{"compound": "aluminum nitride", "system": "H–Ge defect pair (H_i–Ge_Al), q = +1, S = 1/2, approximate Cs symmetry", "method": "r2SCAN on HSE06 geometries", "remark": "this charge is never the stable one", "spin population summed over all Al atoms [electrons]": 0.07, "spin population summed over all Ge atoms [electrons]": 0.00, "spin population summed over all H atoms [electrons]": 0.53, "spin population summed over all N atoms [electrons]": 0.40}